Computed values

HISS predicts that the tellurium dioxide(100) surface (space group Ima2) (10.4 Å film) (remark: doubtful: the cells may differ in a second way, such as a distortion that only some of them made, so their differences needn't come from the stated change) has a VBM depth below vacuum of 7.99 eV.
HSEsol gives the SrHN(001) surface (space group Pnma) (11.1 Å film) (remark: doubtful: it includes the strain energy of another functional's geometry) a surface energy σ of 0.43 J m-2.
PBEsol+DMFT predicts that the MoRuGe(11-20) surface (space group P-6m2) (6.3 Å film) has a maximum dynamically screened moment of a d shell in the paramagnetic state of 0.262 μ_B, a largest unscreened (instantaneous) d-shell local moment of 1.834 μ_B and a QP mass enhancement of 1.193.
r²SCAN gives the neutral point defect Bi_i in Y4BiAs2Se (space group P2/m) (32-atom cell, from the pure elements) an E_form of 3.73 eV.